Q: What does DFT-PBEsol give for cubic ordered Mg0.75Cd0.25O (Pm-3m) (ε_biax = -2% in the (001) plane)?
A: The E_strained − E_unstrained is 8.416 meV per atom and the mean in-plane stress σ∥ (positive = tensile) is -6.408 GPa.

Q: What does DFT (r2SCAN) give for trigonal Ti3Ta5C4 (P3m1) (ε_biax = -3% in the (0001) plane)?
A: The lattice constant a is 2.979 Å, the lattice constant c is 20.09 Å, the ρ_calc is 11.80 g/cm3, the avg. NN distance rNN is 2.264 Å, the shortest bond length from Ta to its first coordination sphere is 2.133 Å and the maximum first-shell bond length around tantalum is 3.022 Å.

Task: estimate the MACE-MPA-0 (machine-learned potential) result for hexagonal ordered W0.8Mo0.2N (P-6m2) (-0.5% uniaxial deformation along [0001]).
Answer: atomic volume 10 Å³ per atom

Q: What does rev-vdW-DF2 give for CdI2-type manganous iodide (at 4 gigapascals) (remark: not the ground state)?
A: The lowest zone-centre optic mode frequency (negative when imaginary) is 78.19 1/cm.

Task: estimate the DFT (r2SCAN) result for rhombohedral Ta2Nb2WC5 (R-3m) (remark: doubtful: the k-mesh, or the interpolation on it, may be too coarse).
Answer: near-Fermi-level density of states (DOS, window half-width ≈ 0.2 eV) 0.365 states/eV per atom

Q: What does optB88-vdW give for Ba2LaAg3O7 (Pmmm) (on the lattice of Ba2LaCu3O7) (remark: doubtful)?
A: The near-Fermi-level density of states (DOS, window half-width ≈ 0.4 eV) is 0.140 states/eV per atom.

Task: estimate the SevenNet-l3i5 (machine-learned potential) result for Pt7NiGe4Si4 (Pm) (+1% biaxial strain in the (001) plane).
Answer: atomic volume 16 Å³ per atom

Task: estimate the DFT-PBE result for Pt3Cd3SnSb (Pmm2).
Answer: calculated Eg 0.0 eV

Task: estimate the PW91 result for Co3Au3Sn2 (P-6m2) (+3% biaxial strain in the (0001) plane, other dimensions held).
Answer: magnetization M 0.5 μ_B/atom

Q: What does HSE06@PBE give for rhombohedral ordered ZnSn0.5Ge0.5O3 (R3) (+2% biaxial strain in (0001), no Poisson relaxation)?
A: The calculated lowest direct band-gap energy E_dir is 3.150 eV.

Task: estimate the DFT-PBE result for D022 NbPd3.
Answer: near-Fermi-level density of states (DOS, window half-width ≈ 0.2 eV) 0.468 states/eV per atom and mean Fermi velocity ⟨vF⟩ 4.587 10⁵ m/s

Task: estimate the vdW-DF-C09 result for W3MoS4Te4 (Pm) (remark: doubtful: it includes the strain energy of another functional's geometry).
Answer: E_f -0.5 eV/atom